SevenNet-l3i5 (machine-learned potential) gives Ru3TiO8 in P2/m (remark: without LO-TO splitting) a highest Γ-point phonon frequency of 664 cm-1. DFT-PBE gives NiPtRu2 in P2/m a volume per atom of 14 A^3/atom. rev-vdW-DF2+U predicts that Ni3SO6 in R3 (remark: not the ground state) has a magnetization M of 0.6 μ_B/atom. PW91 gives Bi2MnCd in P4/nmm (remark: not the ground state; doubtful: it includes the strain energy of another functional's geometry) a formation energy of 0.3 eV per atom.